Simulation summary

compound & symmetry & functional & remark & aggregate shear-wave velocity V$_S$ [km s⁻¹] & Θ$_D$ (elastic) [K] \\
\hline
monoclinic La2In2Zn2TeSe5 & Pm & DFT-HSE06 & - & 1.597 & 165.2 \\
In$_4$Ag$_3$AuAs$_8$ & P$\bar{1}$ & PET-MAD-S 1.6 (machine-learned potential) & doubtful: it relaxed to a cell whose proportions differ from the given one's by over 8% & 1.615 & 189.4 \\
Sr8BiSb2AsBr4 & Pm & MACE-MPA-0 (machine-learned potential) & - & 1.619 & 160.3 \\
Pd$_2$In$_3$Pb & Fmm2 & MACE-MPA-0 (machine-learned potential) & - & 1.494 & 178.9 \\
ordered Hg$_{0.4}$Zn$_{0.6}$S$_{0.8}$Se$_{0.2}$ & Cm & DFT-PBEsol & - & 2.021 & 240.8 \\
Ga7N3Sb3As & P1 & PET-OMAD-S (machine-learned potential) & - & 2.686 & 335.8 \\
Rb2Cu2Mn2Te3S & C2 & PET-OMat-S (machine-learned potential) & not the ground state & 1.459 & 159.4 \\
ordered MnNi$_6$In$_{0.5}$Ga$_{0.5}$ & I4/mmm & SevenNet-0 (machine-learned potential) & - & 2.219 & 328.4 \\
Zr$_3$Ti$_2$Pt & Cmmm & EAM (force field) & doubtful: it relaxed to a cell whose proportions differ from the given one's by over 8% & 1.879 & 233.2 \\
TaWNb$_2$Co$_6$Al$_6$ & I4mm & PET-OMat-S (machine-learned potential) & - & 2.799 & 387.8 \\
Nb$_4$Pd$_8$TlInGa$_2$ & Fmmm & DFT-PBEsol & - & 2.251 & 300.0 \\
Ga$_4$BNP$_4$ & Cm & DFT-PBEsol & - & 3.879 & 505.5 \\
SrSn$_5$Te$_6$ & C2/m & DFT-PBEsol & - & 2.017 & 209.8 \\
Sc8C2N2SeS3 & C2/m & PET-OMAD-S (machine-learned potential) & - & 4.866 & 654.8 \\
Ca2AlSi & Amm2 & DFT (LDA) & - & 3.920 & 443.4 \\
Fe$_8$Zn & I4/mmm & DFT-PBEsol & - & 3.066 & 456.3 \\